Calculated properties

1. Ca3ZnTa4N4O8 (space group P-42m): r²SCAN50 (remark: doubtful: it includes the strain energy of another functional's geometry) mixing energy relative to CaTaNO2 and ZnTaNO2 in the I4/mcm structure 5.863 meV per atom